Compound; Case; Theory; Remark; Result
otherwise H-covered Si(001)-2×1; reaction SiH4(g) → SiH3* + H* (dissociative adsorption) at neighbouring atoms of two dimers in one row (bare Si and bare Si), 2.36 nm² cell; transition-state theory on HSE06-D3(BJ)//r2SCAN+rVV10; "r2SCAN+rVV10 missed its lab check on barriers; the saddle may be that of another motion"; "log10(k/s⁻¹) from the adsorbed state at 800 °C 10.8; log10(k/s⁻¹) from the adsorbed state at 1000 °C 10.9"
2×1-reconstructed clean Si(001); "reaction H2O(g) → OH* + H* (dissociative adsorption; OH goes to the Si atom and H to the Ge atom) at the two atoms of one dimer (bare Si and bare Ge), 2.36 nm² cell"; transition-state theory on RPBE//r2SCAN+rVV10; r2SCAN+rVV10 missed its lab check on barriers; log10(k/s⁻¹) from the adsorbed state at 800 °C 10.4
amorphous SiO2 with 4.1 × 10¹⁴ Si-CH3 groups/cm²; etch step (*O)3Si(CH3) + HF(g) + HF(g) → (*O)3SiF + CH4(g) + HF(g) (HF replacing CH3, with a second HF as the proton's relay), at the Si that starts bonded to O at 1.62, O at 1.64, O at 1.67 and C at 1.85 Å, whose 1.85 Å bond breaks, 1.45 nm² cell; transition-state theory on r2SCAN+rVV10; "this method missed its lab check on barriers; may include the release of crowding strain; one patch of a glass that a learned potential made; one site of one small amorphous model"; "log10(k/s⁻¹) for barrier crossing from the adsorbed state at 25 °C -24.2; log10(k/s⁻¹) for barrier crossing from the adsorbed state at 250 °C -9.1; log10(k/s⁻¹) for barrier crossing from the adsorbed state at 600 °C -1.1"